Calculated properties

Rb₂PdIBr₃ (Amm2) by r2SCAN+rVV10 -> mean Bader basin volume V_Bader of Rb 28.0 Å3, mean Bader basin volume V_Bader of Pd 24.8 Å3, mean Bader basin volume V_Bader of I 48.7 Å3, mean Bader basin volume V_Bader of Br 38.4 Å3
W₂MnB₂ (P4/mbm) by DFT (r2SCAN) -> modulus of rigidity 208 GPa, E-modulus 511 GPa, Poisson's ratio ν 0.23, calculated density 13.9 g/cm3, K 313 GPa, universal elastic anisotropy index 0.14
HfZr₂C₂ (Immm) by DFT (r2SCAN) -> mean imaginary part of the interband dielectric function from 800 to 2500 nm 17
Sc₂Mn₁₂P₇ (P6̄) by DFT (r2SCAN) -> E_form -0.75 eV/atom
MgTaCoIr (F4̄3m) by DFT (r2SCAN) -> net magnetic moment μ 0.00 μ_B/atom
La₂Ru₃Ge₅ (Ibam) by DFT (r2SCAN) -> calculated band gap E_g 0.00 eV
SnTaO₃ (C2) by DFT (r2SCAN) -> O 2p orbital occupancy per atom 4.9, centre of gravity of the occupied O 2p states with respect to the Fermi energy -4.37 eV
Na₅At₄Cl (I4/mmm) by r2SCAN+rVV10 -> electron effective mass m* 0.24 m_0
Sc₂FeRh (P4/mmm) by DFT (r2SCAN) -> distance between the nearest scandium and rhodium atoms 2.77 Å, distance between the nearest scandium and iron atoms 2.81 Å
Sc₄NiRh₂ (R3̄m) by DFT (r2SCAN) -> principal EFG component V_zz at the Rh site -1.56 ×10²¹ V/m², EFG asymmetry parameter η at the Rh site 0.00
KNdP4O12 (C2/c) by DFT (r2SCAN) -> modulus of rigidity 27.3 GPa, E-modulus 63.5 GPa, Poisson's ratio ν 0.16, calculated density 3.37 g/cm3, K 30.2 GPa, universal elastic anisotropy index 0.57 [experiment: KNdP4O12 (monoclinic, P21): density = 3.38 g/cm³ (from lattice constants)]
RuIrTe₄ (P2₁/c) by DFT (r2SCAN) -> distance between the nearest ruthenium and tellurium atoms 2.65 Å, distance between the nearest iridium and tellurium atoms 2.68 Å